First-principles data

| formula | case | theory | result |
|---|---|---|---|
| first transition state in the aqueous cleavage of the Si-N bond of Si(NH2)2-NH in the ring Si(NH2)2NH(SiH2NH)3 (a cluster model of silicon nitride) by F⁻ | 3 further explicit waters, etchant at 1 mol/L, associative path; at this point: Si-F forms | B3LYP-D4/C-PCM | interatomic distance r(Si-N) for the bond to the departing group 1.729 Å; absolute value of the imaginary frequency 142 cm^-1; Si···F distance for the bond being formed 2.292 Å; forming bond–leaving group bond angle 80 ° |
| third transition state in the aqueous cleavage of the Si-N bond of Si(OSi(OH)3)(OH)2-NHSiH3 (a cluster model of nitride with silica on it) by HO2⁻ (keeping its O-O bond) | 3 further explicit waters, etchant at 1 mol/L, associative path; at this point: Si-N breaks | B3LYP-D4/C-PCM | interatomic distance r(Si-N) for the bond to the departing group 2.667 Å; absolute value of the imaginary frequency 106 cm^-1 |
| fifth transition state in the aqueous cleavage of the Si-N bond of Si(NH2)2(OH)-N(SiH3)2 (a cluster model of silicon nitride) by HF with H3PO4 | 3 further explicit waters, etchant at 1 mol/L, its parts already together, associative path; at this point: Si-O forms | B3LYP-D4/C-PCM | interatomic distance r(Si-N) for the bond to the departing group 1.750 Å; absolute value of the imaginary frequency 43 cm^-1; Si···O distance for the bond being formed 2.638 Å; forming bond–leaving group bond angle 175 ° |
| the second intermediate in the aqueous cleavage of the Si-N bond of Si(NH2)2(OH)-NHSiH3 (a cluster model of silicon nitride) by HF2⁻ | 6 further explicit waters, etchant at 1 mol/L, associative path; at this point: adduct | B3LYP-D4/C-PCM | interatomic distance r(Si-N) for the bond to the departing group 1.871 Å; Si–F bond distance (new bond) 1.714 Å; ∠(new ligand–central atom–leaving group) 88 ° |